Task: estimate the PET-OMat-S (machine-learned potential) result for trigonal Hf2ZrCN2(10-10) surface (P-3m1) (film thickness 11.3 Å).
Answer: surface energy 2.54 J/m^2

Task: estimate the SevenNet-0 (machine-learned potential) result for a neutral Te monovacancy (V_{Te}) (next to 2 Bi and 4 Sb) in a sheet of Bi2Sb2SeS3Te2 (pure-element reservoirs, 20-atom supercell).
Answer: formation enthalpy 0.88 eV

Q: What does PBE give for cubic MgAg2Al(110) surface (Fm-3m) (film thickness 6.9 Å)?
A: The density of states within about 0.2 eV of the Fermi energy is 0.356 states/eV per atom.

Task: estimate the PBE result for NaCl-type MgSe(110) surface (film thickness 5.8 Å).
Answer: surface energy 0.84 J/m^2

Task: estimate the AM05 result for orthorhombic Fe3CoPdNi(010) surface (Amm2) (film thickness 7.3 Å).
Answer: density of states within about 0.2 eV of the Fermi energy 1.046 states/eV per atom, electron spin polarization in an energy window around E_F -71.82 % and maximum local spin moment 2.983 μ_B

Q: What does PET-MAD-S 1.6+D3(BJ) (machine-learned potential) give for monoclinic Ti3F6Br4Cl2 (C2/m)?
A: The atomic volume is 23.8 Å3/atom.

Q: What does PBE+D3 give for orthorhombic InGaSb2(100) surface (Pmn21) (film thickness 8.9 Å)?
A: The electron affinity (EA) is 3.70 eV.

Q: What does AM05 give for the (111) surface of L12 Au3Ag (Pm-3m) (4.7 Å film) (remark: doubtful)?
A: The E_vac − E_F is 5.35 eV.

Task: estimate the r²SCAN result for a neutral Ge monovacancy (V_{Ge}) (site 1 of 3) in trigonal Sn2Ge3Si7 (P3m1) (pure-element reservoirs, 36-atom supercell).
Answer: formation enthalpy 3.42 eV

Q: What does LDA give for Hf5ZrN6 (P-6m2)?
A: The heat of formation is -2.16 eV/atom.

Task: estimate the PBE result for a neutral Co monovacancy (V_{Co}) in rhombohedral CoNiSi4 (R-3m) (pure-element reservoirs, 24-atom supercell) (remark: doubtful: it includes the strain energy of another functional's geometry).
Answer: formation enthalpy 2.59 eV

Q: What does optB86b-vdW give for monoclinic SnPbSi2Ge4 (Cm)?
A: The calculated band gap is 0.00 eV.

Task: estimate the PBEsol result for orthorhombic MnFeCo2 (Imm2).
Answer: mean carrier speed at the Fermi energy 3.077 10⁵ m/s, electron spin polarization in an energy window around E_F 7.42 % and maximum local spin moment 2.728 μ_B

Task: estimate the PBE result for Ni incorporated on the Pt sublattice (Ni_{Pt}) in cubic PtHgSn (F-43m) (substitution level 1/8) (remark: doubtful: it includes the strain energy of another functional's geometry).
Answer: substitutional energy 0.66 eV

Task: estimate the r²SCAN result for Si incorporated on the Al sublattice (Si_{Al}) in C54 RuAl2 (Si doping level: 25%).
Answer: lattice constant a 4.641 Å, unit cell dimension b 7.965 Å, c-axis lattice parameter 8.750 Å, ⟨d⟩ from the doped site to its 10 NNs 2.626 Å and change in cell volume per atom -1.935 %

Q: What does PBE give for Sb incorporated on the Ge sublattice (Sb_{Ge}) in rhombohedral GeSi3 (R-3m) (substitution level 1/8)?
A: The lattice constant a is 3.932 Å, the c-axis lattice parameter is 38.33 Å, the ⟨d⟩ from the doped site to its 4 NNs is 2.581 Å and the change in cell volume per atom is 1.098 %.

Task: estimate the PBEsol result for a (110)-oriented film of AlSb (approximately 13 Å thick).
Answer: electron affinity (EA) 4.29 eV

Q: What does PBEsol give for orthorhombic MgCd2Te3(010) surface (Imm2) (film thickness 20.6 Å)?
A: The surface energy is 0.27 J/m^2.

Q: What does PBE give for 1T'-MoTe2?
A: The density of states within about 0.4 eV of the Fermi energy is 0.365 states/eV per atom.

Q: What does HSE06 give for a neutral Se-on-Te antisite (site 3 of 3) in a sheet of BiSb3Se3Te3 (20-atom cell)?
A: The calculated largest energy gap near the Fermi level is 0.833 eV and the calculated HOMO-LUMO gap is 0.833 eV.

Task: estimate the PBEsol result for orthorhombic TiSi3O8 (Immm).
Answer: lattice constant a 5.539 Å, unit cell dimension b 6.047 Å and c-axis lattice parameter 6.150 Å

Task: estimate the PBE result for triclinic HfSn3S5Se2Te (P1).
Answer: atomic volume 26.5 Å3/atom

Task: estimate the PET-OMAD-S (machine-learned potential) result for orthorhombic Ta3Nb (Cmmm).
Answer: lowest optical-branch frequency at the BZ center (negative for an imaginary mode) 48.90 cm⁻¹

Q: What does PET-OMat-S (machine-learned potential) give for SnSi2Ge3 (P3m1)?
A: The Voigt–Reuss–Hill shear modulus is 38.86 GPa, the polycrystalline Young's modulus (Hill) is 95.63 GPa, the elastic stiffness c11 is 113.8 GPa, the elastic stiffness c12 is 31.99 GPa, the elastic stiffness c13 is 28.08 GPa and the elastic stiffness c33 is 129.2 GPa.

Task: estimate the r²SCAN result for a neutral Pt vacancy (next to 8 Pt and 4 Rh) in Pt5Rh3 (I4/mmm) (32-atom cell, Pt-rich).
Answer: formation enthalpy 0.90 eV

Task: estimate the PET-OMat-S (machine-learned potential) result for tetragonal VTaC2(110) surface (P4/mmm) (film thickness 6.5 Å).
Answer: surface energy 1.16 J/m^2

Task: estimate the LDA result for a sheet of YMoSe3 (P3m1) (2 layers).
Answer: magnetic moment 0.00 μ_B/atom

Task: estimate the PBEsol+U result for MgCd2ZnTe2Se2 (P1) (remark: doubtful: it includes the strain energy of another functional's geometry).
Answer: mixing enthalpy with respect to I-4 MgCd2ZnTe4 and I-4 MgCd2ZnSe4 8.099 meV per atom

Q: What does PBE+D3(BJ) give for tetragonal SnCuO2 (P4mm)?
A: The density of states within about 0.2 eV of the Fermi energy is 0.387 states/eV per atom and the mean carrier speed at the Fermi energy is 3.529 10⁵ m/s.

Q: What does WC give for rhombohedral MgZnO2(11-20) surface (R-3m) (film thickness 9.0 Å)?
A: The calculated band gap is 1.19 eV.
Measurements on Mg0.5Zn0.5O (alloy) find a band gap of 4.5 eV (film, metastable solid solution).

Q: What does LDA give for the (110) surface of W6C5 (C2/m) (4.4 Å film)?
A: The calculated band gap is 0.00 eV.

Task: estimate the PBE result for monoclinic CSi2N4(010) surface (P21/m) (film thickness 6.9 Å) (remark: doubtful: it includes the strain energy of another functional's geometry).
Answer: surface energy 1.65 J/m^2